Computed values

crystal & system & functional & shortest bond from adsorbate C to surface Ru [angstrom] \\
\hline
hexafluoroacetylacetone (enol) adsorbed on bare Ru(0001) & molecular adsorption, coverage 0.99 nm⁻² & rev-vdW-DF2 & 2.13 \\
acetone adsorbed on bare RuAl(110) & coverage 1.00 per nm², intact & vdW-DF2 & 2.19 \\